Calculated properties

Within DFT (r2SCAN), B at the Σ11 (113)[1-10] symmetric tilt grain boundary in fcc Ir (interstitial, 2.72 solute atoms per nm²) is found to have a nearest-neighbour B–Ir spacing (minimum) of 2.12 angstrom, a Q_Bader of solute B of 0.33 e and a change in grain boundary normal expansion with respect to the clean boundary of 0.11 angstrom.